First-principles data

When the (10-10) surface of Cs2SnCl6 (P-3m1) (12.5 Å film) is calculated with PET-MAD-S 1.6+D3(BJ) (machine-learned potential), the surface energy σ is 0.2 J/m^2.
When the (001) surface of Ni2Al5 (C2/c) (9.9 Å film) is calculated with HSE03 (remark: doubtful: it includes the strain energy of another functional's geometry), the surface energy σ is 1.7 J/m^2.